Simulation summary

According to transition-state theory on r2SCAN+rVV10, MoCl5 adsorbed on a full inhibitor layer of 1-hexyne (bound by BuCCH → C6H9* + ½ H2; 5.6 per nm²), less one molecule per cell, on bare TiN(100) slab (1.78 nm² supercell, gas pressure 10 Pa) (remark: not checked against measurements; the adsorbed precursor is ionized, so this holds only at about one per cell; with estimated vibrations) has a log10 θ_mol,eq (fractional, non-reactive) at 400 °C of -1.2.